First-principles data

According to PET-OMat-S (machine-learned potential), Mg2Cd2S3Se in Cm has a softest optical mode frequency at q = 0 (negative if unstable) of 41.21 cm^-1. According to r2SCAN meta-GGA, Al28In7As12S2Sb21 in P1, triclinic (closely spaced dopants) has a minimum distance between the two sulfur atoms of 5.195 Å. According to r2SCAN+D3(BJ), a sheet of Sn3S4Se2 in C2/m (1 layer) (remark: doubtful) has a conduction-band effective mass of 0.35 m_e. According to GGA-PBEsol, Ge substituting for Zn in zinc-blende ZnS in F-43m (1 in 16) has a substitution energy E_sub of 2.25 eV.